Calculated properties

DFT-LDA predicts that MgCd<sub>3</sub>Zn<sub>2</sub>Te<sub>2</sub>S<sub>4</sub> in Cm (remark: doubtful: it includes the strain energy of another functional's geometry) has a mixing energy relative to MgCd<sub>3</sub>Zn<sub>2</sub>S<sub>6</sub> and MgCd<sub>3</sub>Zn<sub>2</sub>Te<sub>6</sub> in the Cm structure of 23.21 meV atom⁻¹.